First-principles data

Compound	Space group	experiment	Theory	Result
orthorhombic titanium mercury boride (Ti5HgB8)	Pmmm, orthorhombic	-	DFT-r2SCAN	ρ 6.31 g cm⁻³; energy relative to the most stable decomposition products 40 meV per atom; cohesive energy E_c 6.18 eV per atom; electronic DOS g(E_F) 0.20 per eV per atom
trigonal KZr2Ni2BiSb2	P3m1, trigonal	-	DFT-r2SCAN	ρ 6.66 g cm⁻³; energy relative to the most stable decomposition products 15 meV per atom; cohesive energy E_c 4.27 eV per atom
hexagonal strontium platinum indium arsenide (Sr2PtIn2As3)	P-6m2, hexagonal	-	r²SCAN+rVV10	ρ 6.49 g cm⁻³; cohesive energy E_c 3.97 eV per atom; electronic DOS g(E_F) 0.32 per eV per atom
CuCdGe3As5	P1	-	r²SCAN+rVV10	ρ 5.55 g cm⁻³; energy relative to the most stable decomposition products 13 meV per atom; cohesive energy E_c 3.37 eV per atom
rhombohedral Na3PO4	R3c, rhombohedral	Na3PO4 (P-421c): cohesive energy = 3550.7 kJ/mol (enthalpy of atomisation at 298 K)	DFT-r2SCAN	ρ 2.79 g cm⁻³; cohesive energy E_c 4.59 eV per atom
tetragonal Ba4SrFeSb2O12	I4/mmm, tetragonal	-	r²SCAN+U	ρ 6.25 g cm⁻³
rhombohedral BaLaScZrO6	R3, rhombohedral	-	DFT-r2SCAN	ρ 5.96 g cm⁻³; energy relative to the most stable decomposition products 41 meV per atom; cohesive energy E_c 6.95 eV per atom
Mg2Zr3N5	I4/mmm	-	r²SCAN+rVV10	ρ 5.70 g cm⁻³; energy relative to the most stable decomposition products 21 meV per atom; cohesive energy E_c 6.29 eV per atom; electronic DOS g(E_F) 0.12 per eV per atom
orthorhombic molybdenum cobalt boride (MoCoB)	Pnma, orthorhombic	-	DFT-r2SCAN	ρ 9.11 g cm⁻³; energy relative to the most stable decomposition products 5 meV per atom; cohesive energy E_c 5.90 eV per atom; electronic DOS g(E_F) 0.26 per eV per atom
Ga3Rh5O12	R3	-	DFT-r2SCAN	ρ 7.41 g cm⁻³; energy relative to the most stable decomposition products 33 meV per atom; cohesive energy E_c 4.81 eV per atom
orthorhombic Be2SiS4	Pmn21, orthorhombic	-	DFT-r2SCAN	ρ 2.39 g cm⁻³; cohesive energy E_c 4.42 eV per atom
tetragonal Ni-Pd compound Ni4Pd5	I4/mmm, tetragonal	-	DFT-r2SCAN	ρ 10.74 g cm⁻³; energy relative to the most stable decomposition products 50 meV per atom; cohesive energy E_c 4.31 eV per atom; electronic DOS g(E_F) 1.21 per eV per atom
tetragonal Ta-Nb-Ni-Zn compound TaNbNi4Zn2	P4/mmm, tetragonal	-	DFT-r2SCAN	ρ 10.31 g cm⁻³; energy relative to the most stable decomposition products 52 meV per atom; cohesive energy E_c 4.74 eV per atom; electronic DOS g(E_F) 0.89 per eV per atom
triclinic C16H20B2N2	P-1, triclinic	-	r²SCAN+D4	ρ 1.17 g cm⁻³; energy relative to the most stable decomposition products 307 meV per atom
AlHfBO5	C2/c	-	DFT-r2SCAN	ρ 6.91 g cm⁻³; energy relative to the most stable decomposition products 95 meV per atom; cohesive energy E_c 6.97 eV per atom
tetragonal Ta-Ir compound TaIr2	I41/amd, tetragonal	-	DFT-r2SCAN	ρ 20.59 g cm⁻³; energy relative to the most stable decomposition products -5 meV per atom; cohesive energy E_c 8.09 eV per atom; electronic DOS g(E_F) 0.38 per eV per atom